Calculated properties

With r²SCAN, we obtain for monoclinic CrFeRb4O8 in Cm a line separation of the ⁵⁷Fe quadrupole doublet of 0.10 mm/s.